DFT results

Calculations on Ti2Ge (Pnma) with r²SCAN yield a volume of 16.5 Å³ per atom.

With r²SCAN, we obtain for La2Pd5Si2 (P4/mmm) a volume of 18.5 Å³ per atom.

Calculations on FeNi₁₂OsZn₂ (P4/mmm) with r²SCAN yield a density of 10.11 g/cm³, a cohesive energy of 4.53 eV/atom and a states at Fermi level of 0.671 per eV per atom.

Calculations on Mg₇Co₂O₉ (C2/m) with HSE06 yield a volume of 9.3 Å³ per atom.

Calculations on Mg2NiCu2Si (C2/m) with RPBE yield an adsorption energy of H by RPBE of -0.57 eV.

With r²SCAN, we obtain for the (11-21) AcPdTl surface (P-62m) an adsorption energy of C by r2SCAN of 3.34 eV, an adsorption energy of CH3 by r2SCAN of 0.37 eV and an adsorption energy of C less that of CH3 by r2SCAN of 2.97 eV.

Calculations on In3W4Se11 (P-3) with vdW-DF3-opt2 yield a density of 7.57 g/cm³ and an energy above competing phases of 25 meV/atom.

With r²SCAN, we obtain for Sr₅Si₃F (I4/mcm) a formation energy of -1.11 eV per atom.

With r²SCAN, we obtain for Zn(SH)₂ (Fdd2) a bulk modulus of 16 GPa.

With PBEsol, we obtain for Mg₃Rh₄Pd₂Ga₂Sb (I4/mmm) a bulk modulus of 148 GPa.

Calculations on Cu₁₅InAl₁₆Te₁₆S₁₆ (P1) (NSP calculation) with B3LYP yield a volume of 24.3 Å³ per atom.

Calculations on RbNaTl₂V₂O₇ (P3) with r²SCAN yield a calculated band gap of 2.60 eV.

Calculations on Lu₂ZnSe₄ (P6₃mc) with HSE06 yield a calculated least direct gap of 1.74 eV and a calculated band gap with spin-orbit coupling of 1.56 eV.

Calculations on B2 PdIn with r²SCAN yield a bulk modulus of 134 GPa.

Calculations on silver niobium oxide (R3c) with r²SCAN yield a shear modulus of 35 GPa and a Young's modulus of 97 GPa.

Calculations on Hᵢ in sodium indate (R-3m) with derived from HSE06, and from a hydrogen-like model (on r2SCAN's band mass), and from the study of a defect (r2SCAN, against HSE06's band edges) yield a formation energy of H⁺ at hydrogen's donor level of 2.05 eV.

Calculations on ordered Cd₀.₅Zn₀.₅Se₀.₅S₀.₅ (Pca2₁) with DD-r2SCANH with spin-orbit coupling yield an excess of the least direct gap over the band gap by DD-r2SCANH of 0.00 eV.

Calculations on chalcopyrite Ga₀.₅Al₀.₅N with HSE06 yield a complexity factor of the electrons in HSE06 of 1, an electron mass in HSE06, in the lightest direction of 0.27 mₑ, an electron mass in HSE06, in the heaviest direction of 0.27 mₑ, a least vertical distance from the electrons' band to the next, near its edge, in HSE06 of 0.25 eV, an assured complexity factor of the electrons in HSE06 of 1 and an assured density-of-states mass of the electrons in HSE06 of 0.26 mₑ.

Calculations on SrMn(PO4)2 (C2/m) with r2SCAN+U yield a net magnetic moment of 0.00 μB per atom.

Calculations on NbW₂B (Cmcm) with r²SCAN yield a volume of 13.7 Å³ per atom.

With r²SCAN, we obtain for Zr₈O₃N₂ (C2/m) a net magnetic moment of 0.00 μB per atom.

Calculations on the (0001) surface of NaY2BiS2 (P-3m1) with r²SCAN yield a surface energy of 0.47 J/m².

Calculations on NiZr₂Te₂ (P-3m1) with LDA yield a net magnetic moment of 0.00 μB per atom.

With HSE06, we obtain for ZrNiGe half-Heusler a calculated band gap of 0.82 eV.